First-principles data

Task: estimate the HSE06 hybrid DFT result for a neutral Rh vacancy in LaRh4Ge2 (space group P42/mnm) (28-atom cell, from the pure elements) (remark: doubtful: it includes the strain energy of another functional's geometry).
Answer: defect formation enthalpy ΔHf 2.3 eV